First-principles data

Compound  Case  Theory  Remark  Result
YCp3 adsorbed on hydroxylated α-Al2O3(0001), with 15.3 bridging OH per nm²  coverage 0.73 × 10¹⁴ cm⁻², molecular state  r2SCAN+rVV10  -  net Bader charge on the adsorbate -0.01 e; vacuum level shift on adsorption 0.42 eV
the reaction RuO4* → RuO3* + O* on Al-terminated RuAl(100) precovered with 2.8 CH3 per nm²  1.07 nm² cell  r2SCAN+rVV10//rev-vdW-DF2  the same calculation in rev-vdW-DF2 missed its lab check on clean surfaces' barriers; the surface itself rearranges; the barrier may be too high, as the path starts above the reactants' lowest state  activation barrier from the adsorbed reactant 1.09 eV